At the PBE level, In4Sb2AsP [P-42m] shows a mass per unit volume of 5.228 g cm⁻³, a mean nearest-neighbour (NN) spacing of 2.699 Å, a lattice parameter a of 6.348 Å, a c-axis length of 6.375 Å, an average distance between P and its 4 nearest neighbours of 2.643 Å and an average distance between Sb and its 4 nearest neighbours of 2.832 Å.

At the PBE level, Al3In2P4As [R3m] shows a theoretical widest band gap in the vicinity of the Fermi level of 1.412 eV and a theoretical electronic gap between occupied and empty levels of 1.412 eV.

According to PBEsol, ZnCdGa4O8 [F-43m] has a one-third of the trace of the high-frequency dielectric tensor of 4.389, a long-wavelength refractive index n_∞ averaged over polarisation directions of 2.095 and a refractive index difference n_e − n_o of 0.000.

According to r2SCAN, a TaTiGe2Si2(110) slab [F222] (4.2 Å slab) has an electron work function of 4.5 eV.

According to PBE+D3(BJ), the (11-20) surface of Ga2NAs [P3m1] (7.3 Å film) (remark: doubtful: it includes the strain energy of another functional's geometry) has an E_surf of 0.5 J m-2.

At the PBEsol level, a Co dopant on a Fe site in collapsed tetragonal Fe2CaAs2 [I4/mmm] (1 in every 10 substituted) shows a ΔE_sub of -0.2 eV.

At the PBEsol level, a neutral P interstitial in CsMn2P2 [I4/mmm] (25-atom cell) (remark: doubtful: the run may have ended in a false, metastable or unconverged electronic or spin state) shows a near-Fermi-level density of states (DOS, window half-width ≈ 0.4 eV) of 0.683 states/eV per atom, a spin polarization near E_F of -60.28 %, a total spin moment m_s of the cell of 15.01 Bohr magnetons and a largest atomic spin magnetic moment of 1.628 Bohr magnetons.

According to MACE-MPA-0 (machine-learned potential), B substituting for N (next to 3 Hf and 3 Nb) in Hf3ZrNb4N8 [P-6m2] (1 in 16) has a ΔE_sub of 1.8 eV.

According to PBEsol, a SnCdAs2(11-20) slab [R-3m] (6.0 Å slab) has a near-Fermi-level density of states (DOS, window half-width ≈ 0.2 eV) of 0.790 states/eV per atom.

According to PBE+D3(BJ), Sn2Au4K [I4/mcm] (remark: doubtful: it includes the strain energy of another functional's geometry) has a formation energy of -0.2 eV atom⁻¹.

According to vdW-DF, WC-type MoC has a near-Fermi-level density of states (DOS, window half-width ≈ 0.4 eV) of 0.224 states/eV per atom.

At the PBE level, an ordered Mg0.6Zn0.4O(100) slab [C2/m] (17.5 Å slab) shows an electron work function of 5.2 eV.